formula	symmetry	system	method	remark	result
diamond-cubic Ge	Fd-3m	Ga on Ge's site next to interstitial Li, at the measured lattice, charge 0, atom: Ga with 4 Ge at 2.39 to 2.48 Å and 1 Li at 2.49 Å, part of the defect	PBEsol ΔSCF on r²SCAN geometries	such values missed their lab check, which had only other elements; one k-point can split like atoms by about 0.3 eV	core-level Ga 2p binding-energy shift (relative to Ga on Ge's site at charge -1) 0.37 eV
Al3 Pt2	P-3m1	Va_Al–Oᵢ complex, Al(2d) vacancy	PBEsol + defect scattering theory	not checked against measurements; only metastable, as the same atoms are lower as a pair	residual resistivity in the dilute limit (averaged over directions) 30.6 μΩ cm per at.%